DFT results

Formula	Space group	System	Theory	Electron affinity [eV]
YSiTe3	P-31m	sheet, 1 layer	r²SCAN+D3(BJ)	4.64
Ge2Si(001) surface	C2	12.1 Å thick hydrogen-passivated film	HISS	3.33
LaAgO	P4/nmm	(100) surface, 10.0 Å film	HISS+SOC	2.19
RbCaSb	-	thin film exposing the (100) face, approx. thickness 11 Å, Mg instead of the outermost Ca	r2SCAN meta-GGA	2.46
Sr2ZnO2I2	I4/mmm	free-standing 2D crystal, 1L	EV93	2.92
Ho2CF2	-	thin film exposing the (11-20) face, approx. thickness 7 Å, Y instead of the outermost Ho	HSE06 hybrid DFT	1.50
CsAgTeS3(001) surface	P21/c	film thickness 12.2 Å	DFT-LDA	4.24
RbHgBiBr6(11-20) surface	P312	film thickness 3.7 Å	HSE06 hybrid DFT	3.20
KCdAs	P4/nmm	(100) surface, 9.0 Å film	optB88-vdW	2.81
UB2O6	C2/c	free-standing 2D crystal, N = 2 layers	HSE06+D3(BJ)	4.41
Mg5CdS6(010) surface	C2/m	film thickness 16.6 Å	DFT (PBEsol)	3.50
Cd3Zn2S5	C2	(100) surface, 8.9 Å film	r²SCAN+D4	4.57